Computed values

ordered Rb1.5K0.5NpSe3 in C2/m, 237Np Mössbauer resonance; r2SCAN+rVV10; isomer shift (IS) at the Np site relative to NpAl2: 0.00 mm/s
NpRbCl2F6 in Immm, 237Np Mössbauer resonance; r2SCAN+rVV10; isomer shift (IS) at the Np site relative to NpAl2: -39 mm/s
Cs3K2NpO6 in C2/m, 237Np Mössbauer spectrum; DFT (r2SCAN); isomer shift (IS) at the Np site relative to NpAl2: -80 mm/s; quadrupolar coupling constant at the Np nucleus: -8.36 mm/s; principal component of the electric field gradient at the neptunium site: -4.27 ×10²¹ V/m²; neptunium electric field gradient (EFG) asymmetry parameter: 0.33
VNpInCl6 in P-31c, 237Np Mössbauer resonance; DFT (r2SCAN); isomer shift (IS) at the Np site relative to NpAl2: 29 mm/s
NpCaRb2O4 in P2/m, 237Np Mössbauer resonance; DFT (r2SCAN); isomer shift (IS) at the Np site relative to NpAl2: -7 mm/s
NpPbAg2Cl8 in P-1, 237Np Mössbauer resonance; DFT (r2SCAN); isomer shift (IS) at the Np site relative to NpAl2: -3 mm/s
NpAcSrN4 in I4mm, 237Np Mössbauer resonance; DFT (r2SCAN); isomer shift (IS) at the Np site relative to NpAl2: -74 mm/s
Tl2ScNpS4 in P2/m, 237Np Mössbauer spectrum; r2SCAN+rVV10; isomer shift (IS) at the Np site relative to NpAl2: 17 mm/s